First-principles data

According to DD-RSH-CAM, Ru incorporated on the Ti sublattice (Ru_Ti) in ordered PbZr0.5Ti0.5O3 [R3m, no. 160] (remark: a charge may not be stable; the carriers may be the host's own) has a lower limit of the stable charge states of -4 e.

According to r2SCAN with semicore states, a Zn atom (bonded to 5 O at 1.92 to 2.47 Å) in amorphous In-Ga-Zn-O (In:Ga:Zn = 1:3:6) (defect-free, quenched sample 4) (remark: such values missed their lab check; a learned potential made the glass) has a ⁶⁷Zn NQCC (C_Q) of -19.6 MHz.

At the r2SCAN ΔSCF on HSE06 geometries level, a Si atom (bonded to 3 Si at 2.34 to 2.38 Å; 2.3 Å from the defect's centre; 2.5 Å into the Si0.75Ge0.25 from the interface) at a Si vacancy (charge -1; spin moment 1 μB; 4.5 Å into the Si0.75Ge0.25 from the interface) in a stack of SiO2 on Si0.75Ge0.25(110) biaxially strained to the Si lattice constant (remark: atoms' shifts narrowly missed their lab check; one small model of the interface; the mean of any spin-split line; the frozen core made Si's shifts 12% too large in test molecules) shows an EB(Si 2p) − ⟨EB⟩(Si 2p inside defect-free Si0.75Ge0.25) of -1.24 eV.

At the LAK on r2SCAN geometries level, an O atom (bonded to 2 In and 1 Zn at 1.86 to 2.09 Å) in amorphous In-Ga-Zn-O (In:Ga:Zn = 2:1:2) (defect-free, quenched sample 1) (remark: such values missed their lab check; a learned potential made the glass) shows a ¹⁷O quadrupolar coupling constant C_Q of 3.84 MHz.

According to HSE06 ΔSCF on r2SCAN geometries, a Ga atom (neighbours O at 1.94, 1.95, 1.95 and 1.98 Å; H at 1.66 Å; nearest metal In at 2.96 Å; 1.66 Å from the defect) at an O vacancy holding two H (charge 0; as two H on metals; the missing O was bonded to 2 In and 2 Ga; nearest metals Ga at 2.1 Å, In at 2.1 Å, Ga at 2.2 Å, In at 2.5 Å and Ga at 3.3 Å) in amorphous In-Ga-O with In:Ga = 3:1 (remark: not checked against measurements; a learned potential made the glass) has a Ga 2p BE shift vs. mean Ga BE of the defect-free film of -0.17 eV.

According to HSE06 on r2SCAN+rVV10 geometries, Pca2₁ ZrO2 with 3.12% Zn on cation sites, compensated by vacancies on 1.56% of O sites (stress-free, one quasi-random Zr31ZnO63 cell, uniform polarization reversal with the polar and spacer layers swapping roles) has a calculated E_gap (at the transition state) of 5.29 eV.

At the HSE level, a H–Li defect pair (H_i–Li_Ga) in monoclinic gallium oxide (in its lowest form at each charge) (remark: the supercell may bias an open shell's anisotropy; not checked against measurements) shows a change in defect formation energy at -1.5% volumetric strain under hydrostatic deformation, charge state 0 of 43 meV, a change in defect formation energy at +1.5% volumetric strain under hydrostatic deformation, charge state 0 of -50 meV, a ΔE_form (-2% biaxial strain, (001) plane, q = 0) of 165 meV, a ΔE_form (+2% biaxial strain, (001) plane, q = 0) of -215 meV, a change in defect formation energy at -1% strain under uniaxial stress along [100], charge state 0 of 63 meV and a change in defect formation energy at +1% strain under uniaxial stress along [100], charge state 0 of -65 meV.

According to r²SCAN, a Ga atom (bonded to 6 O; 3.92 Å from the defect) at interstitial H (charge +1; as a hydroxyl; nearest metals Ga at 2.3 Å, In at 2.6 Å, Ga at 2.6 Å, Zn at 2.7 Å and Ga at 2.9 Å) in InGaZnO4 (amorphous) (remark: not checked against measurements; a learned potential made the glass; without the cell's charged background, about 0.2 eV higher per unit of positive charge; with the core hole its sign may differ) has a ΔEB(Ga 1s, initial state) with respect to the pristine-film Ga average of -0.43 eV and an initial-state ΔBE(Ga 1s) vs. the same atom without the defect of 0.03 eV.

At the rev-vdW-DF2 level, the reaction Rh(CH2CHCH2)3* → Rh(CH2CHCH2)2* + CH2CHCH2* on Rh(111) precovered with 5.1 O per nm² (1.57 nm² cell) (remark: this method missed its lab check on clean surfaces' barriers; only an estimate, as no saddle converged) shows an activation energy from the adsorbed reactant of 0.52 eV.

According to r2SCAN on r2SCAN+rVV10 geometries, the reaction Si-O + H2O → Si-OH + H-O of one molecule with one Si-O bond in amorphous phase of Y2Si2O7 (at one 1.66 Å bond picked as typical, with the attacked Si bonded to 4 O, and the leaving O to 1 Si and 2 Y at angles of 99° and 126° to the bond) (remark: not checked against measurements; a learned potential made the glass; other bonds change too; the search is unsure in glasses with a metal) has a ΔE(free molecule + empty glass → pre-reaction complex) of 0.79 eV.

According to HISS, Sn incorporated on the Hf sublattice (Sn_Hf) in monoclinic hafnium oxide [P2_1/c, no. 14] (net spin 1 μB at charge +1 and 0 μB at charge 0) (remark: from an extrapolated curve; such values missed their lab check) has a ΔE_rel at q = +1, initial geometry q = 0 of 1.29 eV and a Huang-Rhys parameter for charge state +1, from the relaxed geometry of charge state 0 of 40.

At the transition-state theory on rev-vdW-DF2//r2SCAN+rVV10 level, the reaction Hf(NEtMe)4 → Hf(NEtMe)3* + NEtMe* (Hf(NEtMe)4 = tetrakis(ethylmethylamido)hafnium) on amorphous WO3, OH coverage 4.1 nm⁻² (native WOx model) (1.46 nm² cell, gas at 10 Pa) (remark: this method missed its lab check on sticking probabilities; from a constrained structure, not a true saddle; one patch of a glass that a learned potential made; with estimated vibrations) shows a log k (base 10, k in s⁻¹) for the surface reaction from the adsorbed state at 250 °C of 10.5.